DFT results

crystal, symmetry, case, theory, remark, result, experimental value
Pt1 Ru1, "P4/mmm, #123", under -1.6% of biaxial strain in the (001) plane, DFT (LDA), -, electronic DOS in a window of about ±0.4 eV centered on the Fermi energy 1.270 states/eV per atom, -
fluorite-type CoSi2, Fm-3m, "(111) surface, 12.4 Å film", DFT-PBE, -, surface energy per unit area 1.5 J m-2, -
Fe1 Li1 S1 Te1, "P3m1, #156", -, SevenNet-0 (machine-learned potential), -, volume 21 Å³/atom, -
O2 Si1, "P1, #1", "Ga_{Si} center (site 1 of 4), 1 in 8", MACE-MPA-0 (machine-learned potential), -, substitutional energy 4.6 eV, -
P1 W1(100) slab, "I41md, #109", 4.8 Å film, DFT-PBEsol, -, workfunction 4.9 eV, -
O8 Si2 Sn1 Ti1, "P3, #143", -, DFT-PBEsol, -, electron effective mass 2.61 m₀, -
wurtzite CuCl, "P63mc, #186", -, DFT-r2SCAN, -, calculated E_gap 0.9 eV, "CuCl (sphalerite, F-43m): band gap = 3.4 eV (4.2 K, direct)"
Nb1 S1 Se3 W1, "P3m1, #156", "Nb_{W} (q = 0) center, 24-atom cell", MS2, doubtful, electronic DOS in a window of about ±0.4 eV centered on the Fermi energy 0.523 states/eV per atom, -
AuCuSn8, C222, -, DFT-PBEsol, without LO-TO splitting, top zone-centre optical mode 156 cm-1, -
Al1 Ga1 O6 Sc2, "Cm, #8", -, B3LYP, -, calculated widest gap in the density of states around EF 4.940 eV; calculated energy gap between occupied and unoccupied states 4.940 eV, -
Sc2Sb2Se4TeS, -, sheet, DFT-PBE, doubtful: it includes the strain energy of another functional's geometry, mixing energy relative to isostructural ScSbSe2Te and ScSbSe2S sheets -2.264 meV atom⁻¹, -
1T-NbSe2, P-3m1, "sheet, 1 layer", PBE+D3(BJ), -, mean nearest-neighbour distance 2.602 Å; out-of-plane distance between the outermost atoms 3.374 Å; unit-cell edge length a 3.431 Å, -
bcc Mo(111) slab, -, 7.3 Å film, LDA (VWN), -, electronic DOS in a window of about ±0.2 eV centered on the Fermi energy 0.989 states/eV per atom, -
NaNO2, Imm2, "(010) surface, 11.0 Å film", DFT-PBE, -, mean nearest-neighbour distance 1.556 Å; distance between the top and bottom atomic planes of the slab 10.30 Å; shortest interatomic distance 1.249 Å, -
Zn, -, "(10-10) thin film, about 11 Å thick, with Mg for the outermost Zn", DFT-PBEsol, -, calculated E_gap 0.0 eV, -
orthorhombic WP2(010) slab, -, 11.1 Å film, DFT-PBE, -, workfunction 4.9 eV, -